With r²SCAN, we obtain for a Ga atom (bonded to 5 O at 1.90 to 2.03 Å) in amorphous InGaZnO<sub>4</sub> generated with a cooling rate of 270 K/ps (defect-free, quenched sample 1) (remark: such values missed their lab check; a learned potential made the glass) a ⁷¹Ga quadrupolar coupling constant C_Q of 8.1 MHz and a quadrupolar asymmetry parameter η<sub>Q</sub> of 0.89.